{"formula": "ClO3Tl", "sg": "#160", "xc": "HSE06+BSE", "exciton binding energy (lowest direct state) [eV]": 1.088, "energy of the lowest optically active exciton [eV]": 4.952, "n(589 nm) with excitonic effects": 2.033}
{"formula": "Ga3BP4", "sg": "R3m", "xc": "GGA-PBEsol", "transverse elastic wave velocity in the polycrystal [km s⁻¹]": 3.888, "Debye temperature (elastic) [K]": 490.6}
{"formula": "Ba2GeO4", "sg": "I4/mmm", "xc": "rev-vdW-DF2", "cell volume per atom [Å³ per atom]": 15.2}
{"formula": "B2Ba2CaSSe5", "sg": "#1", "xc": "SevenNet-l3i5+D3(BJ) (machine-learned potential)", "transverse elastic wave velocity in the polycrystal [km s⁻¹]": 1.722, "Debye temperature (elastic) [K]": 193.0}
{"formula": "CsLaTl2I6 (cesium lanthanum thallium iodide)", "sg": "#146", "case": "lattice fixed to that of RbLaTl2I6", "xc": "HSE", "⟨dNN⟩ [Å]": 3.296, "mean Cs-site bond distance (CN = 6) [Å]": 3.854}
{"formula": "BiGaO3 (bismuth gallium oxide)", "sg": "#8", "case": "under biaxial strain of +1% in the (001) plane", "xc": "AM05", "E_strained − E_unstrained [meV atom⁻¹]": 1.520, "mean in-plane stress (negative in compression) [GPa]": 2.062}
{"formula": "C2F6S", "sg": "#11", "case": "at p = 4 GPa", "xc": "r2SCAN+rVV10", "calculated E_gap [eV]": 5.31}
{"formula": "ZrZnGa2", "sg": "P4/mmm", "xc": "OFR2", "ΔHf [eV/atom]": -0.51}
{"formula": "ilmenite cobalt titanate", "lab value": "band gap 2.25 eV", "xc": "HSE", "calculated E_gap [eV]": 3.49}
{"formula": "ordered In0.6Ga0.4Sb", "sg": "#119", "xc": "AK13", "remark": "doubtful: the gap is so narrow that the bands may be inverted", "electron effective mass m* [m_0]": 0.02}
{"formula": "GeRu2SiY", "sg": "#107", "case": "under biaxial strain of +3% in the (001) plane", "xc": "PET-OMat-S (machine-learned potential)", "lowest zone-centre optic mode frequency (negative when imaginary) [cm^-1]": 112.1}
{"formula": "HfCuZn", "sg": "Immm", "xc": "r2SCAN+SOC", "DOS within ~0.2 eV of EF [states/eV per atom]": 0.698}
{"formula": "ordered Sr0.5Ca0.5O", "sg": "#166", "case": "under biaxial strain of -4.5% in the (11-20) plane", "xc": "LAK", "calculated E_gap [eV]": 3.80}
{"formula": "ordered Sc0.5Al0.5N", "sg": "#166", "case": "under biaxial strain of +2% in the (0001) plane", "xc": "r²SCAN", "calculated minimum vertical band gap [eV]": 2.107}
{"formula": "Ag2CdS4", "sg": "I41/a", "xc": "r²SCAN", "remark": "without LO-TO splitting", "ω_max(Γ) [cm^-1]": 352}
{"formula": "Hg2MgS2Te2Zn", "sg": "#42", "xc": "LDA", "cell volume per atom [Å³ per atom]": 26.9}
{"formula": "Pt-Au compound PtAu5", "sg": "#65", "xc": "r2SCAN+SOC", "calculated E_gap [eV]": 0.00}
{"formula": "Ag2Pb2S3 (silver lead sulfide)", "sg": "#12", "xc": "HSE", "density ρ [g/cm³]": 6.741, "⟨dNN⟩ [Å]": 2.616, "lattice constant a [Å]": 14.01, "unit-cell parameter b [Å]": 4.282, "unit cell dimension c [Å]": 6.884, "cell angle beta (conventional cell) [deg]": 119.9}
{"formula": "Ti-Pt-Ni compound TiPt2Ni", "sg": "#123", "xc": "GGA-PBEsol", "lowest zone-centre optic mode frequency (negative when imaginary) [cm^-1]": 94.09}
{"formula": "ordered Hg0.4Zn0.6S", "sg": "#160", "xc": "GGA-PBEsol", "calculated E_gap [eV]": 0.32}
{"formula": "Mg-Ni-Al compound Mg2NiAl3", "sg": "#194", "xc": "GGA-PBEsol", "ΔHf [eV/atom]": -0.24}
{"formula": "BGa2InSb4", "sg": "#6", "case": "under biaxial strain of +1% in the (001) plane", "xc": "MACE-MPA-0 (machine-learned potential)", "remark": "without LO-TO splitting", "ω_max(Γ) [cm^-1]": 410}
{"formula": "As2Ba2O8Sr", "sg": "#166", "xc": "PET-MAD-S 1.6+D3(BJ) (machine-learned potential)", "C44 [GPa]": 39.00, "polycrystalline Poisson's ratio ν (Hill average)": 0.296, "longitudinal wave velocity of the polycrystalline aggregate [km s⁻¹]": 5.045, "transverse elastic wave velocity in the polycrystal [km s⁻¹]": 2.715, "Debye temperature (elastic) [K]": 365.1}
{"formula": "Zr2Mo2C3 (zirconium molybdenum carbide)", "sg": "#166", "xc": "MS-B86bl", "DOS within ~0.2 eV of EF [states/eV per atom]": 0.377}
{"formula": "CsGaHP", "sg": "#156", "xc": "GGA-PBEsol", "remark": "without LO-TO splitting", "ω_max(Γ) [cm^-1]": 1634}
{"formula": "Y-Ta-Al compound YTa3Al8", "sg": "#160", "xc": "r²SCAN", "DOS within ~0.4 eV of EF [states/eV per atom]": 0.448}
{"formula": "Ba-La-Pt-Bi compound BaLaPt2Bi2", "sg": "#164", "case": "lattice fixed to that of BaLaNi2Bi2", "xc": "LDA", "DOS within ~0.2 eV of EF [states/eV per atom]": 0.401}
{"formula": "Ag2ZnTiS3Te", "sg": "Cm", "xc": "MN15", "calculated E_gap [eV]": 2.95}
{"formula": "YAlTe3 (yttrium aluminum telluride)", "sg": "#11", "xc": "HSE", "remark": "doubtful", "directionally averaged hole effective mass (harmonic mean) [m_0]": 0.511}
{"formula": "wurtzite-derived beryllium silicon nitride", "case": "under biaxial strain of +0.8% in the (001) plane", "xc": "evGW0@r2SCAN", "calculated minimum vertical band gap [eV]": 7.251}
{"formula": "CrB-type vanadium monoboride", "sg": "#63", "case": "+2.4% biaxial strain in (100), no Poisson relaxation", "xc": "PET-OMAD-S (machine-learned potential)", "E_strained − E_unstrained [meV atom⁻¹]": 20.08, "mean in-plane stress (negative in compression) [GPa]": 14.29}
{"formula": "AlBP2", "sg": "#160", "case": "at p = 2 GPa", "xc": "r²SCAN", "volume change [%]": -1.758}